Calculated properties

At the DD-r2SCANH with spin-orbit coupling level, Cs$_2$CuVSe$_4$ (space group Fddd) shows a difference between the lowest direct and fundamental band gaps (E$_{dir}$ − E$_g$) in DD-r2SCANH of 0.29 eV. According to r²SCAN, Os$_2$SbAsTe$_2$ (space group P$\bar{1}$) has a D$_{calc}$ of 10.75 g cm⁻³ and an E$_{coh}$ of 4.55 eV/atom. As measured, Mn2O3 (Ia-3) has a formation enthalpy of -1.983 eV/atom (Sc2O3 type, 298 K). According to r2SCAN+U, cubic manganese sesquioxide has a ΔH$_f$ of -2.01 eV/atom. At the PBE level, RbPt$_2$Se$_3$ (space group R$\bar{3}$m) shows a D$_{calc}$ of 6.96 g cm⁻³ and an E$_{coh}$ of 3.94 eV/atom. At the r²SCAN level, ZrSiSb (space group I4/mmm) shows a ΔH$_f$ of -0.58 eV/atom. According to PBE, BaGa$_2$Se$_4$ (space group I422) has a ΔH$_f$ of -1.09 eV/atom. At the HSE06 level, Li4TiO4 (space group P4/nmm) shows a net magnetization of 0.00 μ_B/atom. At the HSE06 level, BaSn$_2$As$_2$ (space group P$\bar{3}$m1) shows a net magnetization of 0.00 μ_B/atom.